DFT results

Sn2WFe in P2_1, +2.4% biaxial strain in the (010) plane by DFT-PBE -> magnetization M 0.5 μB/atom
L12 FeNi3, on the lattice of Ni3Al by DFT-PBEsol -> magnetization M 1.2 μB/atom [measured: unstrained Fe0.25Ni0.75 (Pm-3m): saturation moment per atom 1.22 μB (single crystal, 300 K, atomically ordered, volume magnetization)]
Li3Ni3AgO8 in R-3m, +3% biaxial strain in the (0001) plane by DFT-PBE -> magnetization M 0.2 μB/atom
Mn2FePtZn4 in Pmmm, +2% uniaxial strain along [100] by DFT-PBE -> magnetization M 1.1 μB/atom